1. monoclinic hafnium oxide (P2_1/c, monoclinic), Se atom occupying an O lattice site, on the O site with 3 Hf neighbours at a mean 2.08 Å, net spin 0 μB at charge 0 and 1 μB at charge -1: HISS (remark: such values missed their lab check) vertical photoionization energy (electron release from charge -1) 1.32 eV